Computed values

| crystal | symmetry | functional | result |
|---|---|---|---|
| Hf2S | P63/mmc | r²SCAN | number of electrons in occupied 5d states per Hf atom 3.0; Hf 5d-band center vs. EF (occupied states) -2.60 eV; number of electrons in occupied 3p states per S atom 4.5; S 3p-band center vs. EF (occupied states) -5.89 eV |
| Ti4SiPN2 | P-6m2, hexagonal | r²SCAN | interband ε2 at 3 eV 15; interband ε2 at 5 eV 9.0 |
| In4GaSn | C2/m, monoclinic | r²SCAN | product of resistivity and electron mean free path along the least favourable axis 17.4 ×10⁻¹⁶ Ω m² |
| HfZrTiNi2Pd2As4 | Pm, monoclinic | r²SCAN | orbital-resolved DOS at EF for Hf 5d (eV⁻¹ per Hf atom) 0.14; orbital-resolved DOS at EF for Zr 4d (eV⁻¹ per Zr atom) 0.15; orbital-resolved DOS at EF for Ti 3d (eV⁻¹ per Ti atom) 0.32; orbital-resolved DOS at EF for Ni 3d (eV⁻¹ per Ni atom) 0.15; orbital-resolved DOS at EF for Pd 4d (eV⁻¹ per Pd atom) 0.055; orbital-resolved DOS at EF for As 4s (eV⁻¹ per As atom) 0.004 |